Relaxed structures from a DFT study of the reaction Ga-O + H2 → Ga-H + H-O of one molecule with one Ga-O bond in amorphous Ga2O3

They can include metastable forms, forms that only their symmetry keeps from distorting, and reference structures, such as a clean host or a free molecule. Many lattices were held, and may come from another functional. Learned potentials proposed many of the starting structures, and made any amorphous part.

A cell of the film with the gas or its products, at a minimum along the reaction's path (42 Ga, 2 H and 63 O atoms), relaxed in r2SCAN+rVV10:
107
Lattice="11.1142 0.0982 0.0598 0.1027 10.4354 0.2634 0.0527 0.2653 10.5203" pbc="T T T"
Ga 11.147 5.574 0.235
O 10.131 9.12 0.293
O 9.396 6.29 0.385
Ga 3.602 9.896 0.851
O 5.415 9.707 0.978
Ga 10.511 0.371 1.123
O 0.483 1.868 1.137
O 7.405 8.074 1.092
Ga 6.596 6.33 1.305
Ga 9.239 7.854 1.298
Ga 2.613 4.742 1.374
O 4.915 6.995 1.645
O 8.16 2.582 1.725
O 1.028 9.666 1.655
O 0.943 5.537 1.801
O 3.157 3.057 2.058
O 3.206 0.183 2.233
Ga 1.982 1.69 2.15
Ga 6.436 9.003 2.541
O 9.397 10.355 2.716
O 7.308 5.671 2.814
O 10.215 7.568 2.844
Ga 8.005 1.13 2.924
O 6.307 0.35 2.972
H 10.59 3.176 2.969
O 3.451 5.288 3.004
O 2.207 7.808 2.997
Ga 7.812 3.89 3.295
Ga 0.736 6.692 3.269
Ga 3.891 7.082 3.389
H 10.613 3.699 3.504
Ga 1.679 9.583 3.521
O 5.974 3.486 3.641
Ga 4.154 3.636 3.613
O 1.309 1.059 3.73
O 7.758 8.329 3.716
O 4.981 8.609 3.672
Ga 4.596 10.457 3.917
Ga 9.566 8.86 4.142
O 4.17 1.754 4.436
O 8.018 2.212 4.404
Ga 7.72 6.605 4.486
O 8.737 4.96 4.625
O 0.332 8.892 4.645
O 0.697 5.661 4.842
Ga 6.174 2.198 4.999
O 3.067 9.83 5.045
O 3.316 6.734 5.226
Ga 2.395 1.346 5.305
O 4.091 4.234 5.461
O 9.237 7.313 5.545
O 9.353 10.129 5.513
O 1.727 3.198 5.611
Ga 2.391 5.064 5.661
O 6.148 0.505 5.82
Ga 10.126 5.529 5.77
O 6.389 6.483 5.791
Ga 3.138 8.295 6.121
Ga 5.57 4.911 6.301
O 0.732 0.85 6.419
Ga 11.126 9.745 6.411
O 6.607 3.329 6.473
Ga 7.964 10.378 6.647
Ga 0.32 2.667 6.67
O 9.917 3.746 6.673
O 3.274 0.918 7.03
O 1.565 8.47 7.084
O 4.673 8.533 7.113
Ga 8.293 3.005 7.226
Ga 4.935 10.336 7.278
Ga 9.075 7.674 7.418
O 8.702 1.212 7.49
O 2.192 5.521 7.543
O 10.524 6.343 7.479
O 7.461 8.833 7.536
Ga 6.217 7.325 7.681
Ga 0.996 6.945 7.921
O 10.1 9.173 7.934
O 5.382 5.592 8.028
O 7.976 6.433 8.226
Ga 1.958 0.916 8.345
O 1.112 2.617 8.387
O 5.504 0.383 8.626
O 4.252 3.421 8.703
O 7.831 3.614 8.952
Ga 2.854 4.574 8.98
Ga 9.69 10.542 9.242
O 0.763 10.347 9.342
Ga 5.898 4.314 9.361
Ga 4.715 1.806 9.487
O 5.756 7.938 9.494
Ga 8.581 5.389 9.622
O 0.899 7.171 9.764
O 10.229 4.503 9.87
O 3.071 1.123 9.962
Ga 0.188 2.924 9.997
Ga 6.546 9.569 10.027
O 9.828 1.705 10.111
O 7.96 10.742 10.198
O 1.608 4.297 10.346
Ga 7.874 2.216 10.428
O 6.005 2.663 10.446
O 3.701 5.648 10.363
Ga 4.262 7.397 10.44
O 2.964 8.707 10.5
Ga 1.031 8.921 10.502
O 6.895 5.349 10.552

A cell of the film with the gas or its products, at a minimum along the reaction's path (42 Ga, 2 H and 63 O atoms), relaxed in r2SCAN+rVV10:
107
Lattice="11.1142 0.0982 0.0598 0.1027 10.4354 0.2634 0.0527 0.2653 10.5203" pbc="T T T"
O 6.895 5.016 0.163
Ga 11.162 5.554 0.272
O 10.211 9.09 0.34
O 9.429 6.304 0.392
Ga 3.69 9.905 0.861
O 5.498 9.697 0.98
Ga 10.519 0.377 1.135
O 0.46 1.895 1.175
O 7.451 8.034 1.192
Ga 9.287 7.848 1.336
O 8.212 2.122 1.38
Ga 2.618 4.732 1.396
Ga 6.647 6.289 1.443
H 8.604 3.004 1.597
O 4.945 6.964 1.671
O 1.066 9.706 1.68
O 0.945 5.513 1.848
O 3.189 3.05 2.054
O 3.246 0.191 2.236
Ga 1.994 1.694 2.15
H 9.059 4.044 2.482
Ga 6.486 9.011 2.576
O 9.448 10.336 2.758
O 10.205 7.544 2.91
O 6.316 0.384 2.965
Ga 8.03 1.097 2.963
O 3.459 5.28 3.022
O 2.223 7.802 2.996
O 7.174 5.854 3.104
Ga 0.748 6.692 3.304
Ga 3.918 7.079 3.385
Ga 1.726 9.592 3.525
O 6.068 3.465 3.57
Ga 4.238 3.656 3.593
Ga 7.919 4.114 3.582
O 5.007 8.614 3.669
O 1.36 1.072 3.75
O 7.768 8.483 3.87
Ga 4.629 10.465 3.92
Ga 9.614 8.908 4.185
O 4.224 1.777 4.429
O 8.073 2.223 4.4
O 0.385 8.904 4.649
Ga 7.674 6.793 4.686
O 0.699 5.669 4.884
Ga 6.206 2.191 4.964
O 8.542 5.066 5.068
O 3.117 9.841 5.062
O 3.326 6.746 5.22
Ga 2.462 1.37 5.308
O 4.153 4.269 5.445
O 1.794 3.206 5.622
O 9.302 7.405 5.619
O 9.429 10.192 5.562
Ga 2.433 5.071 5.662
O 6.187 0.495 5.797
Ga 10.159 5.579 5.865
O 6.31 6.583 5.922
Ga 3.167 8.295 6.131
O 6.612 3.33 6.439
Ga 5.594 4.923 6.36
Ga 11.182 9.747 6.412
O 0.804 0.844 6.452
Ga 0.403 2.666 6.69
O 10.017 3.746 6.678
Ga 8.007 10.406 6.677
O 3.342 0.947 7.038
Ga 8.341 3.064 7.121
O 1.588 8.459 7.082
O 4.662 8.534 7.176
Ga 4.982 10.328 7.254
O 8.672 1.273 7.511
Ga 9.09 7.686 7.494
O 2.218 5.532 7.551
O 10.539 6.344 7.577
O 7.485 8.853 7.566
Ga 6.224 7.332 7.737
O 10.159 9.157 7.933
Ga 1.029 6.959 7.967
O 5.424 5.569 8.105
Ga 1.997 0.88 8.332
O 7.987 6.457 8.304
O 1.185 2.603 8.408
O 5.538 0.35 8.617
O 4.25 3.432 8.698
O 7.875 3.636 8.883
Ga 2.863 4.579 8.993
Ga 9.839 10.449 9.242
O 0.854 10.255 9.33
Ga 4.701 1.795 9.393
Ga 5.935 4.296 9.41
O 5.789 7.898 9.534
Ga 8.595 5.378 9.669
O 0.956 7.151 9.816
O 3.099 1.097 9.96
O 9.934 1.624 9.994
Ga 0.225 2.902 9.995
O 10.207 4.449 9.987
Ga 6.572 9.523 10.002
Ga 7.894 2.03 10.067
O 8.059 10.584 10.092
O 6.068 2.58 10.309
O 1.609 4.304 10.354
O 3.716 5.625 10.39
Ga 4.299 7.361 10.482
O 3.03 8.695 10.561
Ga 1.114 8.899 10.571

A cell of the film after the reaction (42 Ga, 2 H and 63 O atoms), relaxed in r2SCAN+rVV10:
107
Lattice="11.1142 0.0982 0.0598 0.1027 10.4354 0.2634 0.0527 0.2653 10.5203" pbc="T T T"
Ga 11.163 5.562 0.263
O 9.424 6.29 0.406
O 10.209 9.095 0.35
Ga 3.694 9.914 0.853
O 5.505 9.713 0.985
Ga 10.559 0.372 1.145
O 0.499 1.887 1.168
O 7.448 8.039 1.176
Ga 9.283 7.842 1.336
O 7.85 2.128 1.419
Ga 2.631 4.739 1.383
Ga 6.649 6.286 1.432
H 6.951 2.511 1.506
O 4.948 6.967 1.66
O 1.089 9.692 1.679
O 0.962 5.53 1.832
O 3.23 3.058 2.029
O 3.261 0.192 2.236
Ga 2.03 1.71 2.153
H 9.196 3.947 2.517
Ga 6.49 9.014 2.572
O 9.476 10.387 2.762
O 10.225 7.565 2.902
O 6.323 0.367 3.014
Ga 8.049 1.094 3.004
O 3.474 5.283 3.01
O 2.234 7.807 3.003
O 7.214 5.831 3.076
Ga 0.759 6.694 3.295
Ga 3.927 7.081 3.382
O 6.112 3.428 3.495
Ga 8.034 4.099 3.535
Ga 1.744 9.6 3.526
Ga 4.283 3.667 3.567
O 1.385 1.088 3.749
O 5.017 8.604 3.67
O 7.792 8.476 3.837
Ga 4.642 10.46 3.929
Ga 9.627 8.908 4.188
O 4.24 1.786 4.427
O 8.089 2.212 4.445
Ga 7.689 6.784 4.661
O 0.397 8.923 4.651
O 0.71 5.67 4.872
Ga 6.22 2.204 4.954
O 8.547 5.068 5.068
O 3.132 9.849 5.065
O 3.334 6.747 5.219
Ga 2.481 1.382 5.311
O 4.181 4.279 5.411
O 1.815 3.212 5.641
O 9.309 7.414 5.605
O 9.433 10.196 5.56
Ga 2.447 5.071 5.652
O 6.201 0.518 5.823
Ga 10.167 5.583 5.851
O 6.325 6.599 5.901
Ga 3.174 8.298 6.129
Ga 5.612 4.941 6.335
O 6.616 3.344 6.431
Ga 11.185 9.758 6.416
O 0.815 0.852 6.457
Ga 0.407 2.675 6.692
O 10.025 3.754 6.668
Ga 8.02 10.42 6.688
O 3.346 0.953 7.048
Ga 8.348 3.073 7.106
O 1.601 8.478 7.091
O 4.672 8.539 7.166
Ga 4.989 10.332 7.253
O 8.71 1.286 7.519
O 2.217 5.538 7.54
Ga 9.095 7.69 7.484
O 10.546 6.359 7.556
O 7.493 8.855 7.552
Ga 6.235 7.342 7.723
O 10.164 9.166 7.936
Ga 1.032 6.967 7.954
O 5.422 5.587 8.076
Ga 1.983 0.889 8.329
O 7.994 6.462 8.306
O 1.162 2.605 8.42
O 5.531 0.35 8.622
O 4.232 3.443 8.641
O 7.872 3.631 8.875
Ga 2.848 4.578 8.982
Ga 4.676 1.809 9.343
Ga 9.839 10.464 9.254
Ga 5.919 4.317 9.371
O 0.824 10.294 9.358
O 5.787 7.904 9.523
Ga 8.591 5.367 9.673
O 0.952 7.161 9.804
O 10.235 4.481 9.915
O 3.093 1.103 9.952
Ga 0.213 2.916 10.014
Ga 6.569 9.521 10.007
O 9.883 1.651 10.081
Ga 7.891 2.024 10.057
O 8.053 10.58 10.056
O 6.029 2.609 10.269
O 1.615 4.306 10.358
O 3.725 5.626 10.37
Ga 4.298 7.366 10.47
O 3.033 8.707 10.542
Ga 1.113 8.901 10.564
O 6.929 5.28 10.666

A cell of the film after the gas was taken out (42 Ga and 63 O atoms), relaxed in r2SCAN+rVV10:
105
Lattice="11.1142 0.0982 0.0598 0.1027 10.4354 0.2634 0.0527 0.2653 10.5203" pbc="T T T"
Ga 11.146 5.573 0.24
O 10.127 9.121 0.295
O 9.393 6.282 0.402
Ga 3.597 9.899 0.855
O 5.412 9.717 0.982
Ga 10.507 0.384 1.132
O 7.401 8.077 1.09
O 0.464 1.891 1.16
Ga 6.585 6.338 1.3
Ga 9.236 7.857 1.3
Ga 2.614 4.738 1.373
O 4.904 7.01 1.636
O 8.165 2.588 1.733
O 1.026 9.679 1.655
O 0.935 5.516 1.81
O 3.157 3.054 2.059
O 3.199 0.185 2.237
Ga 1.971 1.696 2.158
Ga 6.436 9.006 2.545
O 9.393 10.354 2.716
O 7.252 5.666 2.823
O 10.222 7.574 2.841
Ga 8.007 1.131 2.934
O 6.308 0.351 2.978
O 3.459 5.287 2.998
O 2.204 7.808 2.99
Ga 7.808 3.887 3.28
Ga 0.738 6.687 3.264
Ga 3.89 7.083 3.383
Ga 1.676 9.584 3.523
O 5.975 3.465 3.634
Ga 4.157 3.633 3.611
O 1.302 1.063 3.738
O 7.764 8.323 3.707
O 4.981 8.611 3.674
Ga 4.592 10.459 3.917
Ga 9.567 8.858 4.142
O 4.166 1.752 4.44
O 8.025 2.211 4.412
O 8.798 4.961 4.544
Ga 7.731 6.594 4.469
O 0.332 8.893 4.649
O 0.712 5.665 4.84
Ga 6.178 2.193 5.002
O 3.063 9.828 5.044
O 3.323 6.734 5.222
Ga 2.393 1.347 5.309
O 4.095 4.236 5.457
O 9.237 7.299 5.539
O 9.351 10.122 5.516
O 1.728 3.199 5.619
Ga 2.396 5.066 5.662
Ga 10.139 5.522 5.749
O 6.149 0.505 5.827
O 6.415 6.468 5.79
Ga 3.139 8.293 6.12
Ga 5.573 4.911 6.299
O 0.729 0.852 6.423
Ga 11.127 9.745 6.415
O 6.614 3.332 6.469
Ga 7.964 10.374 6.65
Ga 0.318 2.67 6.673
O 9.912 3.748 6.663
O 3.271 0.913 7.032
O 1.569 8.469 7.088
O 4.678 8.53 7.108
Ga 8.295 3.002 7.229
Ga 4.934 10.333 7.281
Ga 9.081 7.667 7.412
O 8.704 1.208 7.492
O 2.198 5.524 7.544
O 10.53 6.338 7.467
O 7.464 8.826 7.533
Ga 6.223 7.323 7.684
Ga 0.996 6.944 7.922
O 10.101 9.168 7.936
O 5.386 5.593 8.027
O 7.981 6.435 8.234
Ga 1.956 0.917 8.348
O 1.107 2.617 8.391
O 5.502 0.382 8.629
O 4.257 3.421 8.705
O 7.832 3.613 8.955
Ga 2.855 4.573 8.979
Ga 9.687 10.541 9.245
O 0.757 10.351 9.343
Ga 5.901 4.316 9.361
Ga 4.718 1.806 9.492
O 5.752 7.94 9.495
Ga 8.583 5.389 9.626
O 0.895 7.171 9.768
O 10.233 4.507 9.861
O 3.069 1.127 9.964
Ga 0.188 2.927 10.004
Ga 6.542 9.57 10.033
O 9.826 1.708 10.115
O 7.958 10.744 10.199
O 1.611 4.296 10.345
Ga 7.875 2.217 10.432
O 3.698 5.651 10.36
Ga 4.249 7.403 10.432
O 6.008 2.664 10.451
O 2.956 8.716 10.495
Ga 1.022 8.925 10.502
O 6.895 5.349 10.555

A cell of the film with the gas or its products, at a minimum along the reaction's path (42 Ga, 2 H and 63 O atoms), relaxed in r2SCAN+rVV10:
107
Lattice="10.7767 0.0736 0.2596 0.0737 10.7479 0.222 0.2595 0.2242 10.6648" pbc="T T T"
Ga 5.096 0.122 0.22
Ga 2.967 7.789 0.264
O 7.677 2.434 0.359
O 8.484 5.783 0.425
Ga 7.173 7.052 0.548
O 1.878 3.174 0.748
O 5.473 6.429 0.845
O 10.208 9.266 0.93
Ga 8.286 9.943 1.334
Ga 10.055 5.442 1.396
O 5.242 3.552 1.615
O 6.465 10.39 1.724
Ga 8.712 2.393 1.85
O 2.27 8.09 1.926
O 7.843 8.125 1.939
Ga 0.424 8.348 1.931
O 4.117 0.591 1.987
O 10.033 3.699 1.952
O 8.98 0.577 2.143
Ga 1 3.068 2.334
Ga 5.256 5.277 2.252
O 10.669 6.686 2.58
Ga 4.406 2.28 2.693
O 0.537 1.441 3.147
O 5.079 8.209 3.067
O 3.761 5.697 3.179
Ga 5.172 10.073 3.152
O 7.882 2.996 3.401
O 6.647 5.765 3.416
Ga 6.841 7.645 3.441
O 2.83 2.82 3.53
Ga 3.287 7.557 3.478
Ga 9.902 0.255 3.747
O 0.881 4.408 3.711
O 10.752 9.323 3.71
Ga 2.68 4.611 4.232
O 5.455 2.199 4.264
Ga 7.822 4.593 4.322
O 2.752 9.14 4.336
Ga 10.881 6.166 4.412
O 9.053 5.862 4.618
O 1.905 6.635 4.584
Ga 1.618 1.332 4.681
O 8.344 0.487 4.793
O 7.673 8.388 4.887
Ga 7.302 2.031 4.992
H 0.649 3.371 5.028
O 5.358 10.179 4.996
Ga 0.955 8.906 5.056
O 3.004 0.556 5.514
O 0.343 10.715 5.471
Ga 4.7 1.212 5.653
O 0.851 2.679 5.705
O 10.504 7.574 5.782
O 7.718 3.63 5.905
Ga 8.724 7.225 5.927
O 2.988 4.763 6.038
O 4.25 7.451 5.962
Ga 3.683 9.36 6.015
Ga 7.203 9.962 6.007
O 6.456 0.949 6.442
Ga 2.594 6.639 6.398
H 10.728 4.949 6.591
O 1.909 8.58 6.682
O 5.668 5.03 6.939
Ga 10.083 0.318 7.045
Ga 5.788 6.938 7.028
O 4.421 2.253 7.232
O 7.707 6.398 7.184
O 6.371 8.751 7.152
Ga 4.148 4.051 7.271
O 8.734 9.872 7.257
Ga 10.747 3.647 7.51
Ga 7.388 4.472 7.689
O 9.82 1.962 7.797
O 4.113 9.996 7.803
O 1.695 6.419 7.992
Ga 5.836 1.517 8.241
Ga 0.925 8.161 8.263
O 0.283 10.058 8.365
O 7.231 2.686 8.539
O 1.3 3.609 8.586
O 9.181 4.432 8.563
O 4.918 7.306 8.704
O 9.901 7.725 8.843
Ga 5.628 9.061 8.846
O 3.771 4.552 8.976
Ga 8.686 9.199 8.964
Ga 2.993 10.216 9.204
Ga 8.823 2.073 9.429
Ga 2.08 5.241 9.433
Ga 9.653 5.974 9.406
O 6.285 10.721 9.381
O 6.487 4.921 9.6
O 1.997 8.706 9.707
O 1.927 0.702 9.845
Ga 4.893 5.851 9.828
O 7.285 8.338 9.76
Ga 1.405 2.489 10.032
O 5.081 2.018 10.097
O 8.861 10.739 10.134
O 0.436 5.718 10.203
Ga 10.937 10.812 10.377
O 10.434 1.899 10.511
Ga 6.295 3.349 10.522
O 4.338 9.533 10.522
O 3.236 6.224 10.707

A cell of the film after the reaction (42 Ga, 2 H and 63 O atoms), relaxed in r2SCAN+rVV10:
107
Lattice="10.7767 0.0736 0.2596 0.0737 10.7479 0.222 0.2595 0.2242 10.6648" pbc="T T T"
Ga 5.112 0.113 0.21
O 7.687 2.543 0.299
Ga 2.964 7.787 0.261
O 8.475 5.796 0.405
Ga 7.137 7.037 0.545
O 1.872 3.115 0.816
O 5.438 6.413 0.857
O 10.268 9.291 0.962
Ga 8.301 9.909 1.328
Ga 10.044 5.486 1.388
O 5.203 3.535 1.617
O 6.474 10.383 1.723
Ga 8.703 2.387 1.795
O 9.996 3.733 1.924
O 2.296 8.071 1.933
O 7.832 8.104 1.93
O 4.115 0.571 1.976
Ga 0.464 8.376 1.951
O 9.002 0.583 2.11
Ga 5.233 5.258 2.266
Ga 0.923 3.108 2.361
O 10.665 6.715 2.577
Ga 4.37 2.257 2.695
O 5.079 8.189 3.068
Ga 5.18 10.056 3.143
O 3.756 5.66 3.221
O 0.448 1.534 3.256
O 7.879 2.969 3.36
O 6.66 5.746 3.384
Ga 6.838 7.627 3.437
Ga 3.29 7.529 3.493
O 2.82 2.777 3.59
O 0.877 4.416 3.705
O 10.753 9.344 3.724
Ga 9.876 0.263 3.754
O 5.453 2.189 4.248
Ga 2.639 4.582 4.266
Ga 7.852 4.572 4.261
O 2.742 9.117 4.327
Ga 10.889 6.163 4.394
O 9.062 5.847 4.612
O 1.899 6.629 4.591
Ga 1.651 1.361 4.663
O 8.301 0.463 4.758
O 7.662 8.355 4.896
Ga 7.29 2.023 4.957
O 5.394 10.158 4.984
Ga 0.947 8.923 5.064
O 3.052 0.506 5.442
O 0.336 10.741 5.476
Ga 4.722 1.196 5.642
O 10.505 7.565 5.781
O 7.7 3.633 5.852
Ga 8.73 7.204 5.918
O 4.248 7.463 5.952
Ga 3.68 9.361 6.001
Ga 7.207 9.953 6.001
O 2.983 4.785 6.061
O 1.415 2.451 6.166
O 6.453 0.953 6.443
H 10.692 4.774 6.427
Ga 2.586 6.662 6.395
O 1.904 8.584 6.681
H 2.144 2.208 6.765
O 5.661 5.057 6.891
Ga 5.783 6.957 7.026
Ga 10.094 0.321 7.074
O 4.392 2.252 7.222
O 7.724 6.385 7.197
O 6.373 8.754 7.165
Ga 4.167 4.067 7.262
O 8.737 9.882 7.26
Ga 10.898 3.601 7.413
Ga 7.361 4.485 7.608
O 9.826 2.025 7.695
O 4.081 10.006 7.808
O 1.636 6.412 7.96
Ga 5.858 1.52 8.238
Ga 0.903 8.177 8.256
O 0.354 10.099 8.353
O 7.215 2.747 8.464
O 1.299 3.626 8.628
O 9.202 4.405 8.583
O 4.862 7.304 8.678
O 9.875 7.735 8.819
Ga 5.572 9.066 8.843
O 3.764 4.558 8.962
Ga 8.592 9.174 8.953
Ga 2.935 10.218 9.204
Ga 8.917 2.542 9.32
Ga 2.073 5.275 9.406
Ga 9.653 5.99 9.398
O 6.292 10.711 9.368
O 6.464 4.936 9.59
O 7.208 8.273 9.73
O 2.002 8.673 9.691
Ga 4.878 5.862 9.823
O 1.88 0.704 9.865
O 5.098 2.013 10.076
Ga 1.401 2.49 10.072
O 0.431 5.734 10.197
O 8.869 10.59 10.16
O 10.384 1.957 10.439
Ga 10.838 10.839 10.356
Ga 6.257 3.375 10.531
O 4.323 9.539 10.511
O 3.216 6.218 10.699

A cell of the film after the gas was taken out (42 Ga and 63 O atoms), relaxed in r2SCAN+rVV10:
105
Lattice="10.7767 0.0736 0.2596 0.0737 10.7479 0.222 0.2595 0.2242 10.6648" pbc="T T T"
Ga 5.108 0.117 0.216
Ga 2.981 7.765 0.265
O 7.643 2.363 0.36
Ga 7.196 6.967 0.499
O 1.921 3.057 0.834
O 5.5 6.361 0.847
O 10.203 9.237 0.912
Ga 10.056 5.436 1.365
Ga 8.28 9.885 1.359
O 5.216 3.525 1.617
O 6.458 10.352 1.73
Ga 8.719 2.349 1.83
O 10.01 3.685 1.891
O 2.257 8.024 1.925
O 7.835 8.064 1.893
Ga 0.427 8.361 1.923
O 4.106 0.573 1.954
O 8.987 0.534 2.141
Ga 5.264 5.241 2.282
Ga 0.955 3.075 2.372
O 10.501 6.756 2.549
Ga 4.337 2.26 2.69
O 5.077 8.183 3.047
Ga 5.129 10.05 3.145
O 0.458 1.525 3.263
O 3.803 5.675 3.25
O 7.889 2.951 3.378
O 6.724 5.727 3.379
Ga 6.834 7.615 3.403
O 0.952 4.574 3.473
Ga 3.293 7.525 3.491
O 2.808 2.804 3.601
O 10.793 9.364 3.693
Ga 9.903 0.273 3.772
O 5.432 2.161 4.237
Ga 7.881 4.545 4.3
Ga 2.629 4.588 4.25
Ga 10.887 6.212 4.334
O 2.78 9.137 4.316
O 1.888 6.669 4.588
O 8.308 0.44 4.782
O 9.142 5.737 4.76
Ga 1.516 1.549 4.855
O 7.656 8.332 4.868
Ga 7.261 1.988 4.954
Ga 0.98 8.941 5.035
O 5.325 10.165 4.989
O 2.941 0.594 5.503
O 0.33 10.737 5.49
Ga 4.652 1.213 5.644
O 10.497 7.606 5.742
O 0.821 2.947 5.782
O 7.679 3.58 5.87
Ga 8.733 7.204 5.929
O 3.002 4.8 6.038
O 4.25 7.46 5.957
Ga 3.68 9.375 6.002
Ga 7.178 9.932 5.984
O 6.426 0.925 6.43
Ga 2.598 6.656 6.383
O 1.913 8.582 6.675
O 5.68 5.023 6.915
Ga 10.056 0.213 7.047
Ga 5.784 6.93 7.017
O 6.35 8.742 7.139
O 4.424 2.261 7.225
Ga 4.158 4.055 7.244
O 7.694 6.401 7.189
O 8.71 9.788 7.245
Ga 10.81 3.359 7.603
Ga 7.421 4.451 7.606
O 4.11 10 7.795
O 9.759 1.81 7.866
O 1.639 6.373 7.948
Ga 5.847 1.528 8.222
O 9.42 4.551 8.165
Ga 0.935 8.15 8.251
O 0.285 10.015 8.374
O 7.281 2.688 8.519
O 1.321 3.559 8.67
O 4.91 7.296 8.695
O 9.918 7.706 8.829
Ga 5.624 9.058 8.834
O 3.797 4.546 8.958
Ga 8.666 9.128 8.954
Ga 2.999 10.189 9.204
Ga 9.767 5.93 9.319
Ga 2.117 5.232 9.408
O 6.291 10.722 9.368
Ga 8.733 1.858 9.474
O 6.526 4.9 9.573
O 2.018 8.664 9.693
Ga 4.928 5.839 9.815
O 7.259 8.303 9.752
O 1.923 0.657 9.859
O 5.097 2.013 10.072
Ga 1.407 2.439 10.122
O 8.834 10.665 10.143
O 0.487 5.699 10.2
Ga 10.948 10.775 10.376
O 10.414 1.846 10.519
Ga 6.286 3.35 10.531
O 4.347 9.515 10.517
O 3.262 6.201 10.694
O 8.781 5.941 10.964

A cell of the film with the gas or its products, at a minimum along the reaction's path (42 Ga, 2 H and 63 O atoms), relaxed in r2SCAN+rVV10:
107
Lattice="11.1142 0.0982 0.0598 0.1027 10.4354 0.2634 0.0527 0.2653 10.5203" pbc="T T T"
Ga 11.145 5.541 0.246
O 10.195 9.029 0.444
O 9.374 6.16 0.526
O 5.506 9.804 0.923
Ga 3.684 9.928 0.871
O 0.437 1.902 1.135
Ga 6.492 6.383 1.144
O 7.401 8.073 1.053
Ga 10.464 0.429 1.207
Ga 2.613 4.744 1.322
Ga 9.206 7.76 1.359
O 4.843 7.102 1.516
O 1.037 9.761 1.693
O 0.961 5.538 1.799
O 3.153 3.054 1.999
Ga 1.979 1.677 2.116
O 8.442 2.812 2.188
O 3.256 0.183 2.258
Ga 6.499 9.12 2.49
O 7.031 5.854 2.797
O 9.388 10.48 2.819
O 3.559 5.305 2.877
O 10.23 7.582 2.878
O 2.235 7.833 2.922
O 6.346 0.446 2.963
Ga 8.032 1.309 3.12
Ga 7.72 4.16 3.12
Ga 0.766 6.729 3.242
Ga 3.934 7.107 3.292
Ga 4.191 3.656 3.516
Ga 1.739 9.607 3.517
O 6.028 3.425 3.632
O 5.047 8.621 3.61
O 1.329 1.075 3.724
O 7.818 8.434 3.654
Ga 4.677 10.448 4.002
Ga 9.614 8.938 4.134
O 4.11 1.805 4.386
Ga 7.66 6.737 4.431
O 8.679 5.041 4.475
O 0.387 8.893 4.62
O 0.703 5.666 4.783
O 7.862 1.815 4.952
Ga 5.964 2.171 5.052
O 3.298 6.722 5.13
O 3.103 9.821 5.063
Ga 2.392 1.369 5.302
O 4.04 4.265 5.355
O 9.212 7.311 5.492
O 1.731 3.191 5.631
Ga 2.349 5.059 5.626
O 9.423 10.065 5.625
O 5.861 0.356 5.683
Ga 10.121 5.552 5.655
O 6.324 6.569 5.72
Ga 3.093 8.236 6.08
Ga 5.471 5.003 6.202
O 0.727 0.824 6.436
O 6.377 3.362 6.445
O 9.945 3.703 6.387
H 8.006 5.163 6.38
Ga 11.174 9.698 6.412
Ga 7.854 10.528 6.471
Ga 0.314 2.646 6.653
Ga 8.227 3.063 6.709
O 3.245 0.935 7.055
H 8.096 5.331 7.107
O 1.54 8.416 7.06
O 4.546 8.434 7.193
Ga 9.019 7.73 7.342
O 7.412 8.867 7.289
Ga 4.822 10.235 7.283
O 10.465 6.312 7.408
O 8.36 1.377 7.52
O 2.163 5.518 7.513
Ga 6.199 7.374 7.638
Ga 0.915 6.919 7.927
O 10.17 9.074 7.946
O 5.418 5.617 7.958
Ga 1.937 0.906 8.373
O 1.062 2.581 8.384
O 7.982 6.696 8.462
O 5.493 0.303 8.575
O 7.913 3.758 8.614
O 4.277 3.448 8.752
Ga 2.839 4.575 8.954
Ga 6.037 4.26 9.162
Ga 9.906 10.249 9.347
Ga 4.742 1.777 9.403
Ga 7.939 1.898 9.382
O 0.796 10.259 9.378
O 5.735 7.894 9.475
Ga 8.583 5.371 9.625
O 10.243 4.513 9.789
O 0.87 7.167 9.78
O 8.093 10.432 9.92
O 3.101 1.139 9.964
O 9.809 1.614 10.01
Ga 0.137 2.91 9.984
Ga 6.556 9.484 9.973
O 6.288 2.498 10.074
O 1.591 4.273 10.322
O 3.615 5.696 10.294
Ga 4.173 7.418 10.332
O 6.873 5.252 10.543
O 2.97 8.788 10.482
Ga 1.079 8.891 10.629
